DFT results

| Crystal | Space group | Case | Method | Result | observed |
|---|---|---|---|---|---|
| cubic K2RbIrH6 | Fm-3m, No. 225 | - | r2SCAN | ρ_calc 3.920 g/cm3; average nearest-neighbor distance 2.032 Å; length of lattice vector a 8.496 Å; mean separation ⟨d⟩ between potassium and its 12 closest neighbors 3.038 Å | - |
| cubic ZnPd2Cu | Fm-3m, No. 225 | (110) plane strained biaxially by -0.8% | r2SCAN | ρ_calc 10.60 g/cm3; average nearest-neighbor distance 2.577 Å; smallest first-neighbour distance of copper 2.578 Å; distance from copper to the furthest atom in its first coordination sphere 2.603 Å; strain perpendicular to the (110) plane 0.683 % | - |
| BaFeZnF6 | P312 | - | HSE06 | ρ_calc 4.294 g/cm3; average nearest-neighbor distance 2.110 Å; length of lattice vector a 5.497 Å; lattice parameter c 5.506 Å; mean distance between the iron site and the 6 closest atoms 2.080 Å | - |
| tetragonal W2RhCu | I4/mmm, No. 139 | - | PBEsol | ρ_calc 15.77 g/cm3; average nearest-neighbor distance 2.641 Å; length of lattice vector a 3.735 Å; lattice parameter c 8.064 Å; mean distance between the copper site and the 12 closest atoms 2.712 Å | - |
| Ag3Sc2InSe6 | C2/m | - | HSE06 | ρ_calc 5.094 g/cm3; average nearest-neighbor distance 2.537 Å; length of lattice vector a 6.936 Å; unit cell dimension b 12.01 Å; lattice parameter c 8.178 Å; cell angle beta (conventional cell) 106.5 deg | - |
| orthorhombic Nb3Fe3Ni3InGa2 | Imm2, No. 44 | - | r2SCAN | ρ_calc 8.846 g/cm3; average nearest-neighbor distance 2.557 Å; length of lattice vector a 4.259 Å; unit cell dimension b 12.78 Å; lattice parameter c 6.046 Å; mean separation ⟨d⟩ between gallium and its 8 closest neighbors 2.583 Å | - |
| cubic AgSc2Au | Fm-3m, No. 225 | - | r2SCAN | ρ_calc 8.382 g/cm3; average nearest-neighbor distance 2.939 Å; length of lattice vector a 6.788 Å; mean distance between the silver site and the 8 closest atoms 2.939 Å | - |
| CdZn5STe2Se3 | Cm | - | HSE06 | ρ_calc 5.256 g/cm3; average nearest-neighbor distance 2.483 Å; length of lattice vector a 15.45 Å; unit cell dimension b 4.153 Å; lattice parameter c 9.850 Å; cell angle beta (conventional cell) 105.6 deg | - |
| orthorhombic HfNbV2C4 | Cmmm, No. 65 | - | r2SCAN | ρ_calc 8.326 g/cm3; average nearest-neighbor distance 2.173 Å; length of lattice vector a 6.213 Å; unit cell dimension b 8.720 Å; lattice parameter c 3.102 Å; mean distance between the vanadium site and the 6 closest atoms 2.190 Å | - |
| monoclinic InGaTe2 | Cm, No. 8 | - | HSE06 | ρ_calc 5.657 g/cm3; average nearest-neighbor distance 2.769 Å; length of lattice vector a 6.895 Å; unit cell dimension b 12.58 Å; lattice parameter c 6.861 Å; cell angle beta (conventional cell) 119.8 deg | - |
| monoclinic Pb2TiF8 | C2/m, No. 12 | - | rVV10 | ρ_calc 5.708 g/cm3; average nearest-neighbor distance 2.079 Å; length of lattice vector a 10.34 Å; unit cell dimension b 7.622 Å; lattice parameter c 4.798 Å; cell angle beta (conventional cell) 109.0 deg | - |
| orthorhombic Ba2PtO4 | Cmmm, No. 65 | - | HSE06 | ρ_calc 6.583 g/cm3; average nearest-neighbor distance 2.231 Å; length of lattice vector a 7.982 Å; unit cell dimension b 10.00 Å; lattice parameter c 3.373 Å; mean distance between the barium site and the 6 closest atoms 2.636 Å | - |
| rhombohedral ZrCoGe2Si2 | R3m, No. 160 | - | r2SCAN | ρ_calc 5.979 g/cm3; average nearest-neighbor distance 2.389 Å; length of lattice vector a 3.732 Å; lattice parameter c 24.29 Å; mean distance between the zirconium site and the 8 closest atoms 2.838 Å | - |
| monoclinic Tl2Ti2O7 | C2/m, No. 12 | - | r2SCAN | ρ_calc 6.374 g/cm3; average nearest-neighbor distance 1.899 Å; length of lattice vector a 6.657 Å; unit cell dimension b 9.316 Å; lattice parameter c 5.272 Å; cell angle beta (conventional cell) 100.8 deg | - |
| CdI2-type SiS2 | - | - | r²SCAN+rVV10 | ρ_calc 2.796 g/cm3; average nearest-neighbor distance 2.304 Å; length of lattice vector a 3.280 Å; lattice parameter c 5.880 Å; mean distance between the silicon site and the 6 closest atoms 2.304 Å | SiS2 (Ibam): density = 2020 kg/m³ (298 K) |
| trigonal ZrSn2O6 | P-31m, No. 162 | - | r2SCAN | ρ_calc 6.411 g/cm3; average nearest-neighbor distance 2.074 Å; length of lattice vector a 5.267 Å; lattice parameter c 4.579 Å; mean distance between the tin site and the 6 closest atoms 2.067 Å | - |
| FeSb2 | I4/mcm | - | PBEsol | ρ_calc 8.659 g/cm3; average nearest-neighbor distance 2.775 Å; length of lattice vector a 6.446 Å; lattice parameter c 5.527 Å; mean distance between the antimony site and the 15 closest atoms 3.200 Å | FeSb2 (seinajokite, marcasite type, Pnnm): density = 8.27 g/cm³ |
| orthorhombic Ag2HgGeS2Se2 | Fmm2, No. 42 | - | r2SCAN | ρ_calc 5.943 g/cm3; average nearest-neighbor distance 2.397 Å; length of lattice vector a 8.065 Å; unit cell dimension b 8.296 Å; lattice parameter c 11.88 Å; mean distance between the germanium site and the 4 closest atoms 2.312 Å | - |
| orthorhombic Ba2MgCdAu4Zn2 | C222, No. 21 | - | PBEsol | ρ_calc 9.477 g/cm3; average nearest-neighbor distance 2.834 Å; length of lattice vector a 6.191 Å; unit cell dimension b 12.22 Å; lattice parameter c 6.160 Å; mean separation ⟨d⟩ between magnesium and its 4 closest neighbors 2.677 Å | - |
| AlSb | F-43m | -0.75% biaxial strain in the (110) plane | r2SCAN | ρ_calc 4.235 g/cm3; average nearest-neighbor distance 2.661 Å; smallest first-neighbour distance of antimony 2.661 Å; distance from antimony to the furthest atom in its first coordination sphere 2.670 Å; strain perpendicular to the (110) plane 0.465 % | unstrained AlSb (sphalerite, F-43m): density = 4.218 g/cm³ |
| CdMgPtSb | F-43m | - | r2SCAN | ρ_calc 9.519 g/cm3; average nearest-neighbor distance 2.951 Å; length of lattice vector a 6.815 Å; mean distance between the cadmium site and the 8 closest atoms 2.951 Å | - |
| cubic Ba2ZrGeO6 | Fm-3m, No. 225 | - | r2SCAN | ρ_calc 6.712 g/cm3; average nearest-neighbor distance 2.138 Å; length of lattice vector a 8.087 Å; mean distance between the germanium site and the 6 closest atoms 1.936 Å | - |
| MgSe | I-4m2 | - | HSE06 | ρ_calc 3.251 g/cm3; average nearest-neighbor distance 2.578 Å; mean separation ⟨d⟩ between magnesium and its 4 closest neighbors 2.578 Å | MgSe (rock salt, Fm-3m): density = 4.21 g/cm³ |
| cubic Ti6ZnAl | Pm-3, No. 200 | - | r2SCAN | ρ_calc 4.838 g/cm3; average nearest-neighbor distance 2.593 Å; length of lattice vector a 5.069 Å; mean distance between the aluminum site and the 12 closest atoms 2.839 Å | - |